1. intermetallic ScCu4In (space group F-43m): r2SCAN (remark: without LO-TO splitting) maximum zone-center phonon frequency (no LO-TO splitting) 305 1/cm
2. Cu2InAlS4 (copper indium aluminum sulfide) (space group I-42m): r2SCAN (remark: without LO-TO splitting) maximum zone-center phonon frequency (no LO-TO splitting) 451 1/cm